{"formula": "yttrium ruthenium fluoride (Y11RuF36)", "sg": "#1", "xc": "r2SCAN", "incompressibility [GPa]": 133}
{"formula": "Zr2Ir6B", "sg": "Fm-3m", "xc": "r2SCAN", "incompressibility [GPa]": 291}
{"formula": "calcium ferrite-type strontium indium oxide", "xc": "r²SCAN+rVV10", "incompressibility [GPa]": 151}
{"formula": "GdCuZn2 intermetallic", "sg": "#62", "xc": "r²SCAN+rVV10", "incompressibility [GPa]": 86}
{"formula": "HfTi3N2", "sg": "Amm2", "xc": "r2SCAN", "incompressibility [GPa]": 210}
{"formula": "iron cobalt silicide (FeCoSi2)", "sg": "#4", "xc": "PBEsol", "incompressibility [GPa]": 234}
{"formula": "TlMo6O17", "sg": "P-3m1", "xc": "r2SCAN", "incompressibility [GPa]": 66}
{"formula": "La6Ge2AsTe3", "sg": "#12", "xc": "r²SCAN+rVV10", "incompressibility [GPa]": 61}
{"formula": "yttrium manganese telluride (Y6MnTe2)", "sg": "#189", "xc": "r2SCAN", "incompressibility [GPa]": 55}
{"formula": "gadolinium cobalt scandium oxide (Gd7CoSc8O16)", "sg": "#166", "xc": "r2SCAN", "incompressibility [GPa]": 114}
{"formula": "Ti8CoOs3 intermetallic", "sg": "#123", "xc": "r2SCAN", "incompressibility [GPa]": 173}
{"formula": "rubidium mercury tin telluride (Rb2HgSnTe4)", "sg": "#121", "xc": "r²SCAN+rVV10", "incompressibility [GPa]": 20}